formula, symmetry, system, method, remark, result
shorted capacitor of monoclinic (P21/c) ZrO2 (001) between RuAl(110) electrodes, -, "8 cation planes thick, clamped to the polar phase's lattice, twofold axis a along the polar phase's long axis, CsCl-type RuAl strained to fit the film, abrupt single-domain model, at the narrower of its two interfaces", r2SCAN+rVV10, not checked against measurements, interlayer spacing between the last cation layer of the film and the first electrode layer 2.59 angstrom; Δz_buckling (first electrode layer) 0.65 angstrom; areal charge density σ of the nearer electrode half from Bader analysis 2.25 e/nm²; mean Bader charge on the outermost oxygen atoms of the film -1.38 e; maximum O–cation rumpling at the film's termination (positive for O outward) 1.18 angstrom
Pca21-phase ZrO2 doped with 6.25% La and 6.25% Sc (cation-site basis) and containing 3.12% compensating O vacancies (O-site basis), -, "0 GPa, Zr28La2Sc2O62 quasirandom supercell, single configuration", DFT (LDA), not checked against measurements; a more distorted form of the stress-free polar phase is lower, a-axis length 5.223 angstrom; b-axis length 5.041 angstrom; unit-cell dimension along the c axis 5.088 angstrom
Na/Cu(110) (single adatom), -, -, DFT-PBEsol, the same calculation in r2SCAN+rVV10 missed its lab check on metal adatoms, atomic adsorption energy with respect to the isolated atom (negative means binding) -2.078 eV
clean NiAl(110) surface, -, "ordered monolayer of the thiol C18H38S (R-SH → RS* + ½ H2, R = octadecyl), 3.46 molecules/nm², 2 per cell", r2SCAN+rVV10 on rev-vdW-DF2 geometries, not checked against measurements, "average reaction energy per adsorbate (uncoated surface and gas as reference, negative = favourable) -2.74 eV; work function of the bare surface 4.88 eV"
H-covered Ge(001)-2×1, -, "reaction Ge2H6(g) + H* → GeH3* + GeH4(g) (exchange with a surface group; the molecule's Ge atom gives one of its own H atoms to the leaving group, and takes the surface's) at a surface Sn atom next to Ge, 2.56 nm² cell", ωB97M-V//r2SCAN+rVV10 with a CCSD(T) cluster correction, not checked against measurements; the path's product lies well above the lowest, "energy change on going from the separated reactants to the separated products 0.84 eV; energy of the adsorbed products relative to the separated reactants, before desorption 0.61 eV; energy needed to release the adsorbed product into the gas phase 0.22 eV"
θ-Al2O3, #12, "magnesium at the aluminum position, charge +1, spin 1, on the Al site with 6 O at a mean 1.93 Å, about Cs symmetry, nucleus: Mg with 6 O at 1.94 to 2.12 Å, part of the defect, 2.11 Å from the atom with the most spin", r2SCAN on HSE06 geometries, -, ²⁵Mg quadrupolar coupling constant CQ -8.89 MHz; Voronoi spin population of the atom -0.007 electrons
baddeleyite (ZrO2), -, "iron at the zirconium position, M_tot = 5 μ_B at q = -1, M_tot = 4 μ_B at q = -2", DD-r2SCAN, the host also self-traps holes; such values missed their lab check, "photon energy of vertical emission on hole capture at charge -2, if radiative 2.99 eV; vertical photoionisation energy for hole release from charge state -1 4.94 eV"
"CO2 on unpassivated, bare Al(111)", -, "molecular adsorption, coverage 0.91 nm⁻²", r2SCAN+rVV10, "at best metastable, as a reacted form is lower in r2SCAN+rVV10", work function shift upon adsorption 0.29 eV